First-principles data

formula  case  theory  remark  most stable charge state over the full EF range of the a-InGa3Zn2O8 bandgap [e]
an O vacancy with added F near the interface of amorphous HfO2 on amorphous InGa3Zn2O8  1.0 Å into the amorphous HfO2 from interface 1  HISS  one site in one model; shallow levels aren't counted; includes a wider rearrangement of the stack  1
hydrogen interstitial near the heterointerface of an amorphous Al2O3 film on amorphous InGa3Zn2O8  z = 2.6 Å into a-Al2O3 (z = 0 at interface 1), nearest bonded atoms 1 O at q = +1 and 1 Al at q = -1  HSE  one site in one model; shallow levels aren't counted  1